Simulation summary

(101) KNiAs surface (Pnma, No. 62) / r²SCAN / surface energy per unit area 0.32 J m-2
(01-12) BiSbBr<sub>6</sub> surface (R3, No. 146) / optB86b-vdW / surface energy per unit area 0.23 J m-2